Computed values

orthorhombic CuTi3B4 (space group No. 47); PBEsol; lowest ω_opt(Γ) (< 0 if imaginary) 182.7 cm^-1; electron-phonon coupling constant λ 0.338; electronic mean free path ℓ at 300 K 10.12 nm
tetragonal NbYO4 (space group No. 141); MACE-MPA-0 (machine-learned potential); E_form -3.19 eV/atom
monoclinic Ni6Pt2PdMn3 (space group No. 12); r2SCAN+rVV10; calculated band gap 0.00 eV
cubic Hf3N4 (space group No. 220), uniaxial strain ∥ [110]: -3%; HSE06; lowest ω_opt(Γ) (< 0 if imaginary) 95.89 cm^-1
β-Y2Si2O7 (space group No. 12); PET-OMAD-S (machine-learned potential); K0 141 GPa [observed: Y2Si2O7 (γ, P21/c): bulk modulus = 112 GPa (ceramic)]
monoclinic Ta3Li2NaO6 (space group No. 8); r2SCAN+rVV10; volume 10.0 A^3/atom
cubic RuNb2Ta (space group No. 216), at the lattice parameters of TaV2Ru; r2SCAN+rVV10; density of states within about 0.2 eV of the Fermi energy 0.489 states/eV per atom; mean carrier speed at the Fermi energy 5.895 10⁵ m/s; ħω_p (directional average) 6.565 eV; direction-averaged ρλ 8.658 10⁻¹⁶ Ω m²
hexagonal TiB2, (10-10) plane strained biaxially by +2.4%, remaining dimensions unchanged; r2SCAN (remark: without LO-TO splitting); highest-frequency Γ mode without LO–TO splitting 874 cm^-1